Task: estimate the r2SCAN+rVV10 result for Sc<sub>4</sub>Ru<sub>2</sub>ZnGa (11-20) [#166] (11.4 Å film).
Answer: near-Fermi-level density of states (DOS, window half-width ≈ 0.2 eV) 0.694 states/eV per atom

Task: estimate the HSE03 result for W<sub>3</sub>Al<sub>8</sub> (1 0 0) [#12] (13.4 Å film).
Answer: near-Fermi-level density of states (DOS, window half-width ≈ 0.2 eV) 0.376 states/eV per atom

Task: estimate the PBEsol result for MnP-type PdGe (1 1 0) [#62] (7.6 Å film) (remark: doubtful).
Answer: near-Fermi-level density of states (DOS, window half-width ≈ 0.2 eV) 0.439 states/eV per atom

Task: estimate the BEEF-vdW result for the (010) surface of Mn [Cmcm] (13.7 Å film).
Answer: near-Fermi-level density of states (DOS, window half-width ≈ 0.2 eV) 1.427 states/eV per atom

Task: estimate the vdW-DF-C09 result for CaHfIr (1 0 0) [#129] (11.2 Å film).
Answer: near-Fermi-level density of states (DOS, window half-width ≈ 0.2 eV) 0.983 states/eV per atom

Task: estimate the BEEF-vdW result for the (001) surface of Ti5MnPt6 [Immm] (11.8 Å film).
Answer: near-Fermi-level density of states (DOS, window half-width ≈ 0.2 eV) 1.162 states/eV per atom, spin polarisation of the electronic states near the Fermi level -10.22 % and maximum site-projected spin moment 3.493 μ_B

Task: estimate the PBEsol result for Zr<sub>5</sub>S<sub>2</sub> (0 0 1) [#15] (15.9 Å film).
Answer: near-Fermi-level density of states (DOS, window half-width ≈ 0.2 eV) 0.823 states/eV per atom

Task: estimate the r2SCAN result for Mg<sub>2</sub>Pd [#140] (remark: doubtful).
Answer: near-Fermi-level density of states (DOS, window half-width ≈ 0.2 eV) 0.237 states/eV per atom

Task: estimate the r2SCAN result for Nb<sub>5</sub>Pd<sub>4</sub>Au (1 1 0) [#123] (3.9 Å film).
Answer: near-Fermi-level density of states (DOS, window half-width ≈ 0.2 eV) 1.098 states/eV per atom

Q: What does HSE06 give for BaIr<sub>2</sub>BAs (1 0 0) [#107] (11.9 Å film)?
A: The near-Fermi-level density of states (DOS, window half-width ≈ 0.2 eV) is 0.221 states/eV per atom.

Task: estimate the LDA result for MgCu<sub>2</sub>In (1 1 0) [#225] (4.4 Å film) (remark: doubtful).
Answer: near-Fermi-level density of states (DOS, window half-width ≈ 0.2 eV) 0.291 states/eV per atom

Q: What does vdW-DF-C09 give for Mg<sub>3</sub>La<sub>3</sub>IrPd<sub>2</sub> (10-10) [#189] (13.0 Å film)?
A: The near-Fermi-level density of states (DOS, window half-width ≈ 0.2 eV) is 0.754 states/eV per atom.

Task: estimate the PBEsol result for a (001) film of Fe4Co3 (about 10 Å thick ({100} on the underlying cubic axes), with Ru for the outermost Fe) (remark: doubtful).
Answer: near-Fermi-level density of states (DOS, window half-width ≈ 0.2 eV) 1.412 states/eV per atom

Q: What does r2SCAN give for TaRuCoZn (1 1 0) [#216] (12.7 Å film)?
A: The near-Fermi-level density of states (DOS, window half-width ≈ 0.2 eV) is 0.509 states/eV per atom.

Q: What does HISS give for Y<sub>4</sub>AgIn (1 1 0) [#123] (5.0 Å film)?
A: The near-Fermi-level density of states (DOS, window half-width ≈ 0.2 eV) is 1.034 states/eV per atom.

Task: estimate the rev-vdW-DF2 result for V<sub>2</sub>TaNb<sub>2</sub>C<sub>5</sub> [#12].
Answer: near-Fermi-level density of states (DOS, window half-width ≈ 0.2 eV) 0.359 states/eV per atom

Task: estimate the LDA result for the (101) surface of WRu3Si2 [P4/mmm] (11.0 Å film).
Answer: near-Fermi-level density of states (DOS, window half-width ≈ 0.2 eV) 0.613 states/eV per atom

Q: What does LDA give for TiPt<sub>7</sub> [#139]?
A: The near-Fermi-level density of states (DOS, window half-width ≈ 0.2 eV) is 0.898 states/eV per atom.

Q: What does r2SCAN give for In<sub>2</sub>Ga<sub>2</sub>BAs<sub>5</sub> [#160]?
A: The near-Fermi-level density of states (DOS, window half-width ≈ 0.2 eV) is 0.030 states/eV per atom.

Task: estimate the HSE06 result for a (10-10) film of RuB (about 12 Å thick, with C for the outermost B).
Answer: near-Fermi-level density of states (DOS, window half-width ≈ 0.2 eV) 0.241 states/eV per atom

Q: What does r2SCAN give for the (001) surface of HfNi2Te3 [C2/m] (21.3 Å film)?
A: The near-Fermi-level density of states (DOS, window half-width ≈ 0.2 eV) is 0.813 states/eV per atom.

Q: What does PBEsol give for Au<sub>2</sub>CuSn<sub>4</sub> (0 0 1) [#12] (5.9 Å film)?
A: The near-Fermi-level density of states (DOS, window half-width ≈ 0.2 eV) is 0.390 states/eV per atom.

Task: estimate the LDA result for BaRuRhP<sub>2</sub> [#119].
Answer: near-Fermi-level density of states (DOS, window half-width ≈ 0.2 eV) 0.400 states/eV per atom

Task: estimate the PBEsol result for SrAu<sub>3</sub>Sn<sub>3</sub> (0 1 0) [#59] (11.2 Å film).
Answer: near-Fermi-level density of states (DOS, window half-width ≈ 0.2 eV) 0.370 states/eV per atom